Ru2RhPt (P3m1), -2.4% uniaxial strain along [1-100] | DFT-PBE (remark: doubtful: the k-mesh, or the interpolation on it, may be too coarse) | density of states N(E) averaged over approximately E$_F$ ± 0.2 eV 1.200 states/eV per atom